Computed values

## MgBeSe2 (space group P-4m2, No. 115)
PET-OMAD-S (machine-learned potential) results
remark: doubtful: the cell and its end members may not have kept one structure
energy relative to the composition-weighted average of MgSe and BeSe in their F-43m forms: 64.67 meV/atom